Simulation summary

GGA-PBEsol predicts that intermetallic AgPt3Au2 in C2 has a density of electronic states g(E) within roughly 0.2 eV on either side of the Fermi level of 0.747 states/eV per atom.